First-principles data

With ωB97M-V//ωB97X-D3(BJ), we obtain for gaseous Ir(cyclo[CH2CH2CHCHCH2CHCHCH])(MeCp) a ground-state spin multiplicity of 2.

With HSE06 on r2SCAN geometries, we obtain for an O atom (bonded to 2 Ga and 1 Zn; 3.68 Å from the defect) at an O vacancy (charge +2; the missing O was bonded to 2 Ga and 1 Zn; nearest metals Ga at 2.1 Å, Ga at 2.7 Å, Zn at 2.7 Å, Ga at 3.4 Å and Zn at 3.9 Å) in non-crystalline InGaZnO4 formed by cooling at 270 kelvin per picosecond (remark: such values missed their lab check; a learned potential made the glass) a quadrupole coupling C_Q of ¹⁷O of 4.59 MHz.

Calculations on interstitial H paired with a Pd substitutional in Si (charge 0, spin 1/2, about C1 symmetry, nucleus: Si with 4 Si at 2.34 to 2.36 Å, 5.97 Å from the atom with the most spin) with PBEsol on HSE06 geometries (remark: the isotropic part lacks core polarization) yield an isotropic ²⁹Si hyperfine coupling a of -20.7 MHz and an axial ²⁹Si hyperfine coupling b (A∥ = a + 2b) of -3.85 MHz.

Calculations on an In atom (bonded to 5 O; 2.83 Å from the defect) at an O vacancy holding two H (charge +2; as one H on metal and a hydroxyl; the missing O was bonded to 1 In, 1 Ga and 2 Zn; nearest metals Zn at 1.8 Å, Zn at 2.0 Å, Ga at 2.2 Å, In at 2.9 Å and Zn at 3.3 Å) in amorphous mixed oxide of indium, gallium and zinc in the atomic proportions 2:1:2 with LAK on r2SCAN geometries (remark: such values missed their lab check, which had only other elements; a learned potential made the glass) yield a quadrupole coupling C_Q of ¹¹⁵In of 215 MHz.

Calculations on PbZrO3 in its perovskite form (fully relaxed, space group R3c, pseudocubic a ≤ b ≤ c, single-domain response at constant strain, 0 K) with PBEsol (remark: not checked against measurements; the cell is polar, so this may be a frozen ferroelectric's response) yield a lowest principal static permittivity of 44.3, a middle principal static permittivity of 83.5 and a highest principal static permittivity of 85.2.

Calculations on the reaction CCHCHCC* → CHCHC* + C2* on Ru(10-15) with r2SCAN+rVV10//rev-vdW-DF2 (remark: not checked against measurements) yield a reaction energy (each species adsorbed separately) of -0.36 eV.

With HSE06 (relaxed in HSE06), we obtain for interstitial H in amorphous Ga-Zn oxide (Ga:Zn = 1:5) (mean over sites, Fermi level at the conduction band minimum, against ½H2) (remark: a learned potential made the glass; not checked against measurements; some of its traps are shallow in r2SCAN, and may ionise in a larger cell) a formation energy (charge -1) of 0.41 eV.

Calculations on the gas-phase reaction AlH2(iBu) → AlH2 + iBu with PBE0-D3(BJ) (remark: not checked against measurements) yield a bond dissociation enthalpy at 298 K of 310.4 kJ/mol and a reaction entropy at 298 K and 1 bar of 172 J/(mol K).

Calculations on C substituting for Al in cubic AlP (charge state +1, free-carrier scattering neglected, defect concentration 1 × 10²⁰ cm⁻³) with HSE06 (partly with r2SCAN force constants) + T-matrix and Boltzmann transport (remark: the same calculation in r2SCAN missed its lab check on dopants that give free carriers; the defect's scattering is probably a little low) yield a lattice thermal conductivity at 300 K (with only the defect's force-constant change) of 65.8 W/(m K).

With B2GP-PLYP-D3(BJ)//ωB97X-D3(BJ), we obtain for the gas-phase dissociative electron attachment e⁻ + Zn(OEt)2 → Zn(OEt)⁻ + OEt (remark: not checked against measurements; a structure keeps a stray imaginary mode) a thermochemical threshold energy at 0 K of 1.92 eV.

Calculations on an adsorbed Co monomer on S-modified Cu(111) (¼ ML S) with transition-state theory on PBEsol with r2SCAN+rVV10's prefactor (remark: not checked against measurements; the added element's arrangement is assumed) yield a rate per path of hopping in the easiest direction (25 °C) of 12 s⁻¹, a rate per path of hopping in the easiest direction (100 °C) of 2500 s⁻¹, a rate per path of hopping in the easiest direction (250 °C) of 1.1e+06 s⁻¹ and a rate per path of hopping in the easiest direction (400 °C) of 3.4e+07 s⁻¹.

Calculations on a free-standing (101) slab of polar orthorhombic (Pca21) ZrO2 with 8 cation layers (c-axis polarization, per 37 Å² cell: 1 extra NH2⁻ on the positive side, 1 extra H⁺ on the negative side) with r2SCAN+rVV10 (remark: not checked against measurements) yield a polar displacement in the film's middle as a share of the bulk's (along the bulk's direction) of 111 %, a polar displacement of the cations relative to the anions in the film's middle (in-plane magnitude) of 0.220 Å and a polar displacement of the cations relative to the anions in the film's middle (toward the positive face) of 0.234 Å.